DFT results

* C6H16I2N2Pd [C2/c], at a pressure of 1 GPa: M05 theoretical band-gap energy 3.5 eV
* L12 TiCo3 [Pm-3m], +1.5% uniaxial strain along [111], other dimensions held: GGA-PBEsol theoretical band-gap energy 0.0 eV
* CsCl-type MnPd, (001) biaxial strain, ε = +2.4%: PBEsol+SOC (remark: not the ground state) theoretical band-gap energy 0.0 eV; vs expt.: unstrained MnPd (P4/mmm): band gap 0 eV (metallic, no gap)
* SnTiMoSe6 [P3m1]: rVV10 theoretical band-gap energy 0.0 eV
* Te2O3F2 [P-1], under uniaxial strain of +3.6% in the [100] direction: r2SCANh theoretical band-gap energy 4.6 eV
* ordered Cd0.5Mg0.375Zn0.125S0.25Te0.75 [Cm], +1.5% [010]/[100] shear strain: HSE theoretical band-gap energy 1.8 eV
* C6H6N2O2 [Pna2_1], at a pressure of 4 GPa: DSH theoretical band-gap energy 5.2 eV
* baddeleyite-type scandium oxide fluoride, (001) biaxial strain, ε = -1%: optB86b-vdW theoretical band-gap energy 4.5 eV